Simulation summary

RPBE run on rhenium diffusion in the Rh lattice (remark: the same calculation in r2SCAN missed its lab check; not relaxed in its magnetic state) finished: activation energy for migration of the Re–vacancy pair on Rh sites = 2.55 eV